Relaxed structures from a DFT study of the recoil ejection of ZnCl from the surface of a rearranged form of amorphous InGaZnO4 with OH, then modified (OH replaced by Cl: 6.9 per nm²); 1 Zn-Cl and 2 Cl-Zn bonds to the surface and whose Zn lies 1.70 Å below the highest atom

They can include metastable forms, forms that only their symmetry keeps from distorting, and reference structures, such as a clean host or a free molecule. Many lattices were held, and may come from another functional. Learned potentials proposed many of the starting structures, and made any amorphous part.

A slab (8 Cl, 12 Ga, 6 H, 12 In, 47 O and 12 Zn atoms), relaxed in r2SCAN with the first 49 atoms held:
97
Lattice="10.829 0 0 0.3179 10.7511 0 0 0 25.6" pbc="T T F"
H 6.159 1.301 2.038
H 9.985 6.903 2
O 6.706 1.677 2.732
H 1.831 8.44 2.737
O 10.09 6.826 2.95
O 8.868 9.608 3.05
H 6.772 5.285 3.134
O 2.513 8.651 3.381
H 3.297 10.146 3.561
Zn 3.717 7.121 3.902
Zn 6.086 3.032 4.03
O 6.423 4.947 3.963
O 2.601 5.678 4.016
In 7.698 0.346 4.124
Zn 0.766 6.134 4.088
Ga 9.493 8.29 4.071
O 3.888 10.652 4.162
O 5.386 7.717 4.442
O 4.489 2.702 5.114
O 0.259 7.92 5.051
O 1.716 3.176 5.243
Zn 1.709 9.127 5.236
Ga 4.83 9.322 5.173
O 7.258 2.042 5.269
In 2.622 1.39 5.402
H 9.552 5.044 5.396
O 10.501 5.272 5.447
O 6.345 10.305 5.376
O 8.415 7.617 5.45
In 3.377 4.463 5.578
In 6.727 6.307 5.645
O 9.246 10.389 5.787
O 0.994 0.127 5.881
O 3.435 8.629 6.243
In 5.629 1.426 6.6
O 8.09 4.944 6.619
O 4.987 5.459 6.582
Ga 10.218 0.599 6.681
O 9.913 2.411 6.734
Zn 8.079 2.971 6.749
In 10.23 7.105 6.838
In 7.68 9.351 6.783
In 0.573 3.853 6.89
O 3.678 0.929 7.12
O 2.184 5.177 7.183
Zn 4.381 7.154 7.381
O 6.287 7.765 7.385
O 6.467 2.804 7.964
Zn 2.419 8.977 7.968
O 0.567 8.535 7.831
O 6.585 0.11 7.991
O 1.411 2.167 8.157
Zn 5.729 4.621 8.221
O 10.378 5.4 8.201
O 8.794 8.269 8.331
O 9.807 0.327 8.522
Ga 8.677 4.88 8.608
Ga 2.884 1.22 8.77
O 3.312 7.436 8.903
Ga 10.232 9.286 9.084
O 7.129 5.693 9.191
Ga 7.154 7.572 9.177
In 2.3 5.55 9.272
In 7.303 1.372 9.406
O 2.887 10.232 9.425
In 10.684 2.129 9.503
O 8.768 3.032 9.476
O 4.23 4.656 9.467
O 5.986 8.786 10.068
Zn 4.109 8.667 10.169
O 3.485 1.977 10.351
O 1.001 3.763 10.497
Ga 4.655 3.369 10.672
O 6.405 2.826 10.785
O 1.203 6.4 10.775
O 10.941 9.316 10.75
O 8.279 10.739 10.833
O 8.16 7.817 10.942
O 9.15 5.012 10.974
O 0.409 1.136 11.243
Zn 1.879 10.272 11.165
Ga 7.974 3.619 11.343
Ga 7.185 9.358 11.387
Ga 0.184 5.109 11.593
Zn 9.622 0.083 11.911
In 1.942 2.491 11.964
Zn 0.546 7.883 11.993
Ga 8.618 6.49 12.072
Cl 3.022 8.389 12.182
Cl 3.943 4.041 12.666
O 10.276 6.511 12.786
Cl 8.7 2.27 12.918
Cl 6.937 5.353 12.942
Cl 2.72 0.629 13.234
Cl 6.478 9.473 13.39
Cl 0.719 3.957 13.574
Cl 10.527 9.614 13.697
